DFT results

RPBE + a wind-force scattering model predicts that the jump of one host Ir atom into a neighboring Ir vacancy in IrAl (Pm-3m) (2.99 Å jump with fractional vector 1, 0, 0) (remark: the same calculation in r2SCAN missed its lab check; the calculated sign isn't robust; its sign is often wrong in transition metals) has an electron-wind coefficient K = Z*_wind ρ for current along the jump (negative for a push along the electron flow) of -34 μΩ·cm.

ωB97X-D3(BJ) gives vapor-phase ligand exchange between MoO2F2 and SiH3N(CH3)2 giving MoO2(N(CH3)2)F and SiH3F a new Mo–N bond length in the first product of 1.90 angstrom, a Mayer bond order of the new Mo-N bond in the first product of 1.02, a Hirshfeld charge of Mo in the first product of 0.97 e, a distance between the newly bonded Si and F atoms in the second product of 1.61 angstrom, a MBO(Si–F) for the new bond in the second product of 1.06 and a Hirshfeld charge on Si in the second product of 0.43 e.

HSE06 + Boltzmann transport with a constant mean free path gives hexagonal GePdSc (P-62m) (structure optimized with r2SCAN) (remark: the same calculation in r2SCAN missed its lab check) a 295 K ordinary Hall coeff. (low field, B along a, − for electrons, + for holes) of 0.190 ×10⁻¹⁰ m³/C, an ordinary Hall resistivity per unit field ρ_H/B at 295 K for weak B along c (negative for electron-like conduction) of 1.31 ×10⁻¹⁰ m³/C and a low-field ordinary Hall constant at 295 K, averaged over field directions (positive if hole-like) of 0.562 ×10⁻¹⁰ m³/C.

r²SCAN predicts that an O atom (bonded to 1 Ga and 2 Zn; to 2 Ga and 1 Zn without the defect; 3.40 Å from the defect) at an O vacancy (charge +2; the missing O was bonded to 1 Ga and 3 Zn; nearest metals Ga at 2.1 Å, Zn at 2.2 Å, Zn at 2.2 Å, Zn at 2.2 Å and Ga at 3.0 Å) in a-GaZnO (Ga:Zn = 1:1) (remark: such values missed their lab check; a learned potential made the glass; includes a lasting rearrangement of the glass) has a ¹⁷O quadrupole coupling C_Q (eQV_zz/h) of 4.58 MHz and an asymmetry parameter η of the electric field gradient tensor of 0.72.

rev-vdW-DF2 predicts that Rh(211) slab with adsorbed atomic N (remark: this method missed its lab check) has a formation energy w.r.t. NH3(g) + H2(g) of 0.19 eV.

DD-r2SCAN gives Cr substituting for Ga (Cr_Ga) in wurtzite GaN (P63mc) (net spin moment: 3 μB for charge 0, 4 μB for charge -1) (remark: such barriers missed their lab check, and real ones can be far lower) a classical electron capture barrier at charge 0 from the configuration coordinate diagram of 0.03 eV, a Marcus-theory energy barrier to electron capture, initial charge 0 of 0.03 eV and a Marcus barrier for valence-band hole capture by the -1 charge state of 2.17 eV.

r2SCAN with HSE06 band edges gives an interstitial F atom (F_i) in cubic O3Y2 (dopant-favourable growth limit, μ_F − μ_F(elemental) = -3.5 eV) (remark: a lower state may be missing; the guest may have taken a host atom's site; not checked against measurements) an E_form at the VBM (q = +1) of 0.47 eV.

transition-state theory on optB88-vdW//r2SCAN+rVV10 predicts that bis(ethylbenzene)molybdenum adsorbed on a full inhibitor layer of (dimethylamino)trimethylsilane (bound by SiMe3(NMe2) → SiC5H14N* + ½ H2; 2.0 per nm²) on bare Mo(110) surface (1.54 nm² supercell, gas pressure 10 Pa) (remark: not checked against measurements; a structure isn't fully relaxed; with estimated vibrations) has a log₁₀ of the equilibrium fractional surface coverage of the undissociated molecule at 250 °C, reactions excluded of -6.3.

r2SCAN+rVV10 predicts that an isolated slab with 4 metal-atom layers built from bulk ferroelectric Pca21 ZrO2 in the (010) orientation (in-plane variable-cell relaxation, area A taken as cut, bare surfaces, polar axis ∥ [001]) (remark: not checked against measurements) has a mean bond length in cation plane 1 from each surface, averaged over both sides of 2.087 angstrom and a mean bond length in cation plane 2 from each surface, averaged over both sides of 2.153 angstrom.

r2SCAN+rVV10 gives the reaction Cl* + H* → HCl(g) (recombinative desorption) at neighbouring atoms of two dimers in one row (Si-Cl and Si-H) on otherwise H-covered Si(001)-2×1, with one Ge atom just under the site (2.36 nm² cell) a transition-state interatomic distance of the Cl–H bond made in the reaction of 1.35 angstrom, a TS bond length of the Si–H bond that is cleaved of 2.19 angstrom, a TS bond length of the Si–Cl bond that is cleaved of 3.37 angstrom and a lower limit of the transition-state imaginary frequency of 107 cm-1.

a collision-limit estimate on ωB97M(2)//PBE0-D3(BJ) predicts that the gas-phase reaction V(NHtBu)4 → V(NHtBu)3 + NHtBu (remark: not checked against measurements) has a log10(k∞,max/s⁻¹) at 200 °C of -15.0, a log10(k∞,max/s⁻¹) at 300 °C of -8.7 and a log10(k∞,max/s⁻¹) at 400 °C of -4.2.

r2SCAN+rVV10//rev-vdW-DF2 gives Ti(C6H6)2* on Si-terminated TiSi(210) (cell axes b < c < a) (remark: the same calculation in rev-vdW-DF2 missed its lab check) a ΔE_ads (negative for stable adsorption) of -1.09 eV and a formation energy referenced to solid Ti and gas-phase CH4 and H2 of 13.22 eV.

scalar-relativistic r2SCAN predicts that an isolated pair of neutral Ba and Lu atoms (lowest electronic state found, classical scattering by the repulsive part of the potential, Lu striking Ba at rest, by laboratory energy) (remark: not checked against measurements) has a stopping cross section due to elastic nuclear collisions at 227 eV of 650 eV Å², a stopping cross section due to elastic nuclear collisions at 682 eV of 1240 eV Å², a stopping cross section due to elastic nuclear collisions at 2274 eV of 2350 eV Å² and a stopping cross section due to elastic nuclear collisions at 6822 eV of 3970 eV Å².

LAK on r2SCAN geometries predicts that a Ga atom (bonded to 5 O; 3.35 Å from the defect) at an O vacancy (charge +2; the missing O was bonded to 2 In and 2 Zn; nearest metals Zn at 2.1 Å, In at 2.3 Å, In at 2.4 Å, Zn at 2.6 Å and Ga at 3.2 Å) in glassy InGaZnO4 (remark: such values missed their lab check; a learned potential made the glass) has a NQCC C_Q for Ga-71 of -15.2 MHz.

PBEsol gives Al migration by the vacancy mechanism in zinc-blende InP (F-43m) (path: the lowest for long-range travel, on In's site, paired with a vacancy of In, charge -3) a barrier height for migration of 1.90 eV.

RPBE//rev-vdW-DF2 predicts that the transfer of a cyclo[CCHCHCHCH] ligand from Ni(cyclo[CCHCHCHCH])(CH2CHCH2)* to the Si-terminated NiSi2(111) surface, leaving Ni(CH2CHCH2)* (remark: this method puts whole depositions too far uphill) has a reaction energy E_rxn, non-interacting separate adsorbates of -0.69 eV.

LAK gives hexagonal Ga2LaRh3 (P6/mmm) (structure optimized with r2SCAN) an average Fermi velocity of 6.69 ×10⁵ m/s.

r²SCAN gives Si substituting for O (Si_O) in orthorhombic HfO2 (Pca21) (at the 4a Wyckoff position with 3 Hf + 1 O neighbours, average distance 2.21 Å) a r_min(Si–O), charge state q = 0 of 1.82 angstrom, a displacement of Si from the lattice site in charge state 0 of 0.84 angstrom, a r_min(Si–Hf), charge state q = -2 of 2.40 angstrom and a displacement of Si from the lattice site in charge state -2 of 0.76 angstrom.

r2SCAN on PBEsol geometries gives substitutional W on the Au site at the 1/2⟨110⟩ 60° dislocation in cubic Au (Fm-3m) (b = 1/2⟨110⟩, line direction ⟨110⟩, slip plane (111), defect spacing of 8.7 Å along the line) (remark: this method missed its lab check in other metals; relaxed with another moment than this method's; only the best place tried, as it's hardly bound or is repelled) a binding energy to the dislocation (positive = attractive) of -0.02 eV.

HSE06 (partly with r2SCAN force constants) + T-matrix and Boltzmann transport gives Sc substituting for Al (Sc_Al) in alpha-Al2O3 (R-3c) (uncharged defects at 1E20/cm3, mean over crystal directions) (remark: the same calculation in r2SCAN missed its lab check) a lattice thermal conductivity reduction at 300 K of 11 % and an excess thermal resistivity at 300 K of 3.4 m K/kW.

r2SCAN+rVV10 predicts that HF adsorbate on (2×1)-reconstructed diamond(100) terminated by one H per surface dimer atom (molecular adsorption, coverage 0.99 nm⁻²) (remark: not checked against measurements) has a binding energy to the surface (negative if bound) of -0.14 eV.

scalar-relativistic r2SCAN predicts that the chlorine–copper neutral-atom pair in isolation (lowest-lying state found, central collision (b = 0), energy in the centre-of-mass frame) (remark: not checked against measurements) has a distance of closest approach at 1 eV of 1.521 angstrom, a distance of closest approach at 3 eV of 1.462 angstrom, a distance of closest approach at 10 eV of 1.329 angstrom, a distance of closest approach at 30 eV of 1.140 angstrom, a distance of closest approach at 100 eV of 0.893 angstrom and a distance of closest approach at 300 eV of 0.691 angstrom.

RPBE//rev-vdW-DF2 predicts that the reaction CH3OH* → CH3* + OH* on Sc/Si-terminated ScSi(010) (axes c < a < b) (remark: the program warned about an electronic state) has a reaction barrier measured from the adsorbed reactant of 0.96 eV.

r2SCAN+rVV10 gives the etch step (*O)3Zr(OH) + HCl(g) → (*O)3ZrCl + H2O(g) (HCl replacing OH; Zr in place of the reacting Si atom) on hydroxylated α-cristobalite SiO2(101) (4.9 OH/nm², single silanols) (supercell cross-section 1.63 nm²) (remark: this method missed its lab check on barriers; a higher saddle may lie on the way; the saddle covers only a later part of the step; the saddle covers only part of the step; the saddle may be that of another motion) an activation energy of the reverse reaction starting from the adsorbed products of 0.09 eV.